lanthanum arsenide LaAs2 (Cc)
functional: r2SCAN shifted to the HSE06 gap
zero-frequency electronic refractive index: 3.91
ε∞: 15.3
real refractive index (589 nm): 4.95
optical anisotropy Δn in the long-wavelength limit: 0.136
Δn(589 nm): 0.520
E_onset (direct absorption, α = 1/μm): 1.41 eV

K2LiVAs2 (Ibam)
functional: r2SCAN+rVV10
Js: 0.16 T
spin polarisation at the Fermi level: 100 %